Cl5 Co1 F1 Sn1 (P1) / HSEsol / total magnetic moment per atom: 0.4 μB per atom
MnHgS2 (P3m1) / PBEsol / total magnetic moment per atom: 1.2 μB per atom
Ti2Co3Al (P4/mmm) / PBEsol+SOC / total magnetic moment per atom: 0.3 μB per atom
Ba1 Cu3 O4 (Cmmm), +3% uniaxial strain along [001] / r2SCAN / total magnetic moment per atom: 0.1 μB per atom
Fe5 Hf1 (F-43m), at 5 GPa / r2SCAN+rVV10 / total magnetic moment per atom: 1.9 μB per atom
Co1 Pt4 (I4/mmm) / PBEsol / total magnetic moment per atom: 0.6 μB per atom
Zr4CoPd (P4/mmm) / r2SCAN+rVV10 / total magnetic moment per atom: 0.2 μB per atom
Heusler TiCo2Al, +3.6% biaxial strain in the (001) plane, other dimensions held / r2SCAN / total magnetic moment per atom: 0.3 μB per atom; vs experiment: unstrained TiCo2Al (L2_1, Fm-3m): saturation moment per atom 0.175 μB
Ge1 Mn2 Se4 (Cmmm) / r2SCAN+rVV10 (remark: not the ground state) / total magnetic moment per atom: 0.0 μB per atom
Cs2FeF5 (P4/mmm) / r2SCAN+rVV10 / total magnetic moment per atom: 0.0 μB per atom
Co1 Ir10 Ni1 (I4/mmm) / TASK / total magnetic moment per atom: 0.3 μB per atom
Li1 Ni1 Si1 Y1 (F-43m), on the lattice of LiYPdSi / LDA / total magnetic moment per atom: 0.0 μB per atom
Ba1 Ir1 O6 Pd1 (P312), -1.6% biaxial strain in the (0001) plane / r2SCAN / total magnetic moment per atom: 0.3 μB per atom
FeBe3 (P4/mmm) / PBEsol+SOC (remark: not the ground state) / total magnetic moment per atom: 0.0 μB per atom
Al1 Co1 Ir1 Ta1 (R3m), -3% biaxial strain in the (110) plane, other dimensions held / LDA / total magnetic moment per atom: 0.0 μB per atom
Mg1 Mn5 S1 Se5 (Cm) / LDA (remark: not the ground state) / total magnetic moment per atom: 2.0 μB per atom
zinc blende NiN, on the lattice of MnN / SOGGA / total magnetic moment per atom: 0.0 μB per atom
Co4 Ni1 (Immm) / r2SCAN / total magnetic moment per atom: 1.6 μB per atom
Ca2 O6 Ru1 Sc1 (Fm-3m) / HSE06 (remark: not the ground state) / total magnetic moment per atom: 0.3 μB per atom
Ag1 Ni6 Sb1 (P-6m2) / LDA / total magnetic moment per atom: 0.0 μB per atom
Ag1 Co1 Ru1 (I4mm) / TPSS / total magnetic moment per atom: 0.4 μB per atom
C2CuN2S2 (P21/c) / HSE12s / total magnetic moment per atom: 0.1 μB per atom
Ir1 Mo1 O6 Ru1 (P3m1), +1% biaxial strain in the (0001) plane / PBEsol+U / total magnetic moment per atom: 0.2 μB per atom
Co1 Cu10 Ni1 (C2/m) / mBEEF / total magnetic moment per atom: 0.2 μB per atom